Simulation summary

| compound | symmetry | theory | result |
|---|---|---|---|
| ordered Na0.5Li2.5Sn2 | R3m, rhombohedral | HSE06+SOC | undoped conductivity σ along lattice vector a divided by scattering time τ at room temperature 180 ×10¹⁸ per Ω m s; undoped conductivity σ along lattice vector a divided by scattering time τ at 600 K 180 ×10¹⁸ per Ω m s; undoped conductivity σ along lattice vector a divided by scattering time τ at 900 K 190 ×10¹⁸ per Ω m s; σ_c/τ (undoped, 300 K) 140 ×10¹⁸ per Ω m s; σ_c/τ (undoped, 600 K) 130 ×10¹⁸ per Ω m s; σ_c/τ (undoped, 900 K) 130 ×10¹⁸ per Ω m s |
| yttrium tungsten nitride YWN3 | P2_1/m, monoclinic | r2SCAN+SOC | σ/τ (undoped, 900 K) 0.00017 ×10¹⁸ per Ω m s |